crystal  space group  case  theory  remark  ¹¹B quadrupolar coupling constant CQ [MHz]  EFG asymmetry parameter η  net spin within the atom's Voronoi cell [electrons]  s-orbital spin population in the atom's PAW sphere [electrons]  p contribution to the site's PAW-sphere spin magnetisation [electrons]
BN  F-43m  S on N's site next to interstitial H, charge +1, spin 1/2, about Cs symmetry, nucleus: B with 4 N at 1.53 to 1.59 Å, 2.21 Å from the atom with the most spin, mean of 2 alike  hybrid DFT (HSE06)  this charge is never the stable one  -0.45  0.14  0.020  0.003  0.003